Calculated properties

Q: What does DFT (PBEsol) give for PtIr₃Cu₆ [P6̄m2, No. 187]?
A: The unit-cell edge length a is 2.650 Å, the unit cell dimension c is 21.25 Å, the crystal density is 14.82 g/cc, the mean NN distance is 2.568 Å, the minimum distance from Cu to its nearest neighbors is 2.521 Å and the longest Cu bond length in the first coordination shell is 2.650 Å.

Q: What does DFT (PBEsol) give for Cu₅Ag₃O₄ [Cm, No. 8] (+1.5% (001) biaxial strain)?
A: The unit-cell edge length a is 6.377 Å, the unit-cell parameter b is 6.065 Å, the unit cell dimension c is 8.937 Å, the crystal density is 6.887 g/cc, the mean NN distance is 1.887 Å and the minimum distance from Ag to its nearest neighbors is 2.073 Å.

Q: What does DFT (PBEsol) give for AlIn₆P₄As₃ [R3m, No. 160]?
A: The unit-cell edge length a is 4.177 Å, the unit cell dimension c is 71.74 Å, the crystal density is 4.892 g/cc, the mean NN distance is 2.530 Å, the minimum distance from Al to its nearest neighbors is 2.361 Å and the longest Al bond length in the first coordination shell is 2.496 Å.

Q: What does DFT (PBEsol) give for ordered GaAs₀.₈Sb₀.₂ [Cm, No. 8] (+4.5% uniaxial deformation along [010])?
A: The unit-cell edge length a is 13.48 Å, the unit-cell parameter b is 4.276 Å, the unit cell dimension c is 9.922 Å, the crystal density is 5.198 g/cc, the mean NN distance is 2.483 Å and the minimum distance from Sb to its nearest neighbors is 2.625 Å.